Q: What does rev-vdW-DF2 give for an interstitial C atom beneath the Ir(100) surface (1.7 C atoms/nm², most stable site up to 2.15 Å deep) (remark: this method missed its lab check on pure metals; the real surface reconstructs, unlike this one)?
A: The absorption energy (μ_C = E(CH<sub>4</sub>) − 2 E(H<sub>2</sub>), gas-phase references, exothermic negative) is 3.43 eV and the energy with respect to surface-adsorbed C is 2.53 eV.

Q: What does rev-vdW-DF2 give for SnCl<sub>4</sub> on Ru(0001) precovered with 0.25 ML O in hcp sites, (2×2) cell (coverage 0.99 per nm², reacted: split into SnCl3 (on O and Ru) and Cl (on Ru), 1 Sn-Cl bond opened)?
A: The shortest bond length between an Cl atom of the adsorbate and an Ru atom of the surface is 2.46 angstrom.

Q: What does CCSD(T)//ωB97X-D3(BJ) give for dissociative electron attachment to gas-phase WSF<sub>3</sub> yielding S⁻ and WF<sub>3</sub> (remark: not checked against measurements; some of this molecule's thresholds have a large triples correction; a ground state's spin is unsure)?
A: The thermochemical threshold at 0 K is 2.88 eV.

Q: What does rev-vdW-DF2 give for an adlayer of atomic Si on Si-terminated PtSi(011) (axes b < a < c) (1.58 nm² cell)?
A: The Φ(θ = 15.8 nm⁻²) is 4.58 eV and the mean atoms-in-molecules (Bader) net charge per adsorbate at 15.8 per square nanometre is 0.13 e.

Q: What does r2SCAN ΔSCF on r2SCAN+rVV10 geometries give for an O atom (bonded to S) of intact adsorbed MeSO3H on dried a-SiO<sub>2</sub> slab with a free OH coverage of 1.4 nm⁻² and strained Si exposed at the surface (coverage 0.69 per nm²) (remark: not checked against measurements; one small patch, and a learned potential made the glass; the surface is metastable, as it has a lower form; at best metastable, as a reacted form is lower)?
A: The O 1s BE shift (ref. S-bonded O in MeSO3H gas) is 0.51 eV, the initial-state part of the O 1s shift (relative to O bonded to S in gaseous MeSO3H) is 1.29 eV and the final-state (screening) part of the O 1s shift (relative to O bonded to S in gaseous MeSO3H) is -0.78 eV.

Task: estimate the HSE06-D3(BJ)//r2SCAN+rVV10 with a ωB97M-V cluster correction result for the reaction Cl* + H* → HCl(g) (recombinative desorption) at the two atoms of one dimer (Si-Cl and Ge-H) on H-terminated Si<sub>0.5</sub>Ge<sub>0.5</sub>(001)-(2×1) apart from the reaction site, pseudomorphically strained to Si (−2.0%) (2.36 nm² cell) (remark: not checked against measurements; one random arrangement of the alloy).
Answer: reaction energy ΔE<sub>r</sub> to the isolated products 2.68 eV

Task: estimate the RPBE//r2SCAN+rVV10 result for the reaction Zn(CH3)2(g) → ZnCH3* + CH3* (dissociative adsorption; ZnCH3 goes to the P atom and CH3 to the In atom) at two bonded surface atoms (bare In and bare P) on clean InP(110) surface (1.47 nm² cell) (remark: r2SCAN+rVV10 missed its lab check on barriers).
Answer: E<sub>a</sub> from the adsorbed state 0.08 eV, transition state energy with respect to the isolated reactants 0.40 eV, E<sub>a</sub>,rev 0.76 eV and overall energy barrier (largest rise from any state to a later one) 0.40 eV

Task: estimate the harmonic transition-state theory on RPBE//rev-vdW-DF2 result for the reaction MoO2(NH)Cl* → MoO2(NH)* + Cl* on Mo/N-terminated β-Mo2N(001) (remark: the program warned about an electronic state).
Answer: decadic logarithm of the forward rate coefficient in s⁻¹ at 200 °C 11.1, decadic logarithm of the forward rate coefficient in s⁻¹ at 300 °C 11.4, decadic logarithm of the forward rate coefficient in s⁻¹ at 400 °C 11.7 and base-10 logarithm of the per-site reverse rate constant in s⁻¹ at 300 °C and unit coverages 11.3

Q: What does one-shot HSE06 on r2SCAN+rVV10 orbitals and geometries give for a free-standing (101) film of 8 cation layers cut from polar orthorhombic (Pca21) ZrO2 (polar axis c, with 2 × (OH⁻ added on the positive face and H⁺ added on the negative face) per 37 Å² cell) (remark: not checked against measurements; it may have no barrier to the lower form; sensitive to the arrangement of H; only metastable; the k-mesh can miss a band edge)?
A: The bulk-referenced electron affinity (positive polarization face) is 0.82 eV and the bulk-referenced electron affinity (negative polarization face) is 0.58 eV.

Q: What does optB88-vdW//rev-vdW-DF2 give for Al(CH<sub>2</sub>CHCH<sub>2</sub>)I<sub>2</sub>(ads) → AlI<sub>2</sub>(ads) + CH<sub>2</sub>CHCH<sub>2</sub>(ads) on mixed-terminated (Al/Co) CoAl(110) (remark: the same calculation in rev-vdW-DF2 missed its lab check; only an estimate, as no saddle converged)?
A: The transition-state energy referenced to the vapour-phase reactant is -2.69 eV.

Task: estimate the PBE0-D3(BJ)//ωB97X-D3(BJ) result for the reaction BCl<sub>3</sub>(PH<sub>3</sub>)(g) + e⁻ → BCl<sub>2</sub>(PH<sub>3</sub>)⁺(g) + Cl(g) + 2e⁻ (remark: not checked against measurements).
Answer: thermochemical threshold at 0 K 10.59 eV

Task: estimate the RPBE//rev-vdW-DF2 result for N-covered IrAl(110) surface with Al/Ir termination (atomic N adlayer) (1.02 nm² cell) (remark: not checked against measurements; the surface itself rearranges).
Answer: mean reaction energy per adsorbate for forming the adlayer from N<sub>2</sub>(g), at 5.9 nm⁻² 0.69 eV and mean reaction energy per adsorbate for forming the adlayer from N<sub>2</sub>(g), at 11.7 nm⁻² 0.83 eV